{"formula": "RbMg2InCl6", "sg": "P63/mmc", "xc": "HSE06+D3", "E_form [eV per atom]": -1.94}
{"formula": "Ta2WCN2", "sg": "Amm2", "xc": "r2SCAN meta-GGA", "bulk resistivity at room temperature [μΩ cm]": 14.6}
{"formula": "PbSiO4", "sg": "I4_1/amd", "xc": "r2SCAN meta-GGA", "me* [m₀]": 0.21}
{"formula": "Na4CuAgSb2", "sg": "Amm2", "xc": "r2SCAN+rVV10, averaged at 300 K", "average hole effective mass [m₀]": 0.56}
{"formula": "KAsS2", "sg": "C2/c", "xc": "r2SCAN meta-GGA", "atomic volume [Å3/atom]": 28.6}
{"formula": "NiAs-type IrSn", "xc": "r2SCAN meta-GGA", "theoretical bandgap [eV]": 0.00}
{"formula": "Hg6TaTe4F9", "sg": "P3m1", "xc": "HSE06 hybrid DFT", "theoretical smallest valence-to-conduction band separation at the same k-point [eV]": 2.93}
{"formula": "URh6Si4", "sg": "P-6m2", "xc": "r2SCAN meta-GGA", "atomic volume [Å3/atom]": 14.5}
{"formula": "TlSbO3", "sg": "R-3", "xc": "HSE06 hybrid DFT", "theoretical smallest valence-to-conduction band separation at the same k-point [eV]": 3.53}
{"formula": "CaGa2SiO6", "sg": "P2_1/c", "xc": "r2SCAN meta-GGA", "electronic dielectric permittivity εel (r2SCAN meta-GGA)": 3.31}
{"formula": "Sc2BN", "sg": "Cmcm", "xc": "r2SCAN meta-GGA", "atomic volume [Å3/atom]": 12.4}
{"formula": "cubic nickel(II) oxide", "measured": "density 6.7 g/cm³ (approximate)", "xc": "r2SCAN+U", "crystal density [g/cm^3]": 6.78, "signed distance to the hull of all other phases (positive above) [meV atom⁻¹]": -98}
{"formula": "NaLiCrO4", "sg": "R-3", "case": "temperature: 300", "xc": "Boltzmann equation in PET-MAD, on a structure that the potential relaxed and DFT didn't", "average phonon linewidth as a percentage of frequency at 300 K from a BTE calculation with a machine learning potential (MLP) [%]": 11.4}
{"formula": "Ra2LuPaO6", "sg": "Fm-3m", "xc": "r2SCAN meta-GGA", "optical dielectric constant": 4.18, "frequency of the softest optical mode at the Brillouin-zone center [cm⁻¹]": -72, "highest zone-centre vibrational frequency including the LO shift [cm⁻¹]": 756}
{"formula": "RbOCN (rubidium cyanate)", "sg": "Ima2", "xc": "r2SCAN, static, by perturbation theory", "zero-frequency second-order non-linear optical coefficient d of the powder [pm/V]": 0.78, "static second-harmonic d coefficient for like polarizations in the most favorable direction [pm/V]": 1.32}
{"formula": "CaSiH", "sg": "R-3m", "xc": "r2SCAN meta-GGA", "electrical resistivity due to phonon scattering at 300 K in the direction of highest conductivity, calculated with r²SCAN [μΩ cm]": 65.24, "resistivity anisotropy ρ_max/ρ_min (r2SCAN)": 3.84, "Ziman resistivity ρe-ph at T = 77 K (r²SCAN) [μΩ cm]": 9.27, "temperature coefficient of the phonon-limited resistivity at 300 K [% per K]": 0.45, "τ_Drude (300 K, r2SCAN) [fs]": 15.4, "ħω_p (r²SCAN) [eV]": 1.92}
{"formula": "LiCu", "sg": "R-3m", "xc": "optB86b-vdW", "atomic volume [Å3/atom]": 12.6}
{"formula": "NaLi2PH2", "sg": "P2_1/m", "xc": "r2SCAN+rVV10", "atomic volume [Å3/atom]": 13.1}
{"formula": "CaHfF6", "sg": "Fm-3m", "xc": "r2SCAN meta-GGA", "optical dielectric constant": 1.88, "lowest optical phonon frequency [cm⁻¹]": 17, "highest zone-centre vibrational frequency including the LO shift [cm⁻¹]": 641, "highest principal index of refraction": 1.37, "largest principal value of Z*(Hf) [e]": 4.43}
{"formula": "ZnHfF6", "sg": "C2/m", "xc": "r2SCAN, of the electrons alone, at long wavelengths", "index of refraction (n)": 1.461, "birefringence Δn": 0.004}
{"formula": "NaLi2(BF4)3", "sg": "Cmcm", "xc": "r2SCAN meta-GGA", "static dielectric constant κ": 5.6}
{"formula": "Cu3Au-type Ni3Sn", "measured": "Ni3Sn (P63/mmc): formation enthalpy -97.3 kJ/mol (298 K)", "xc": "GGA-PBE", "E_form [eV per atom]": -0.17}
{"formula": "PbNbNBr4", "sg": "C2", "xc": "r2SCAN+rVV10", "splitting between the top two valence bands at the VBM [eV]": 1.31, "smallest splitting between the lowest and next conduction bands near the conduction band minimum [eV]": 1.72, "smallest energy separation to the next band among states near the valence band maximum [eV]": 1.15, "mean conduction-band effective mass parallel to the layers [m₀]": 0.64}
{"formula": "Zr2BCl", "sg": "P6_3/mmc", "xc": "GGA-PBEsol", "atomic volume [Å3/atom]": 16.4}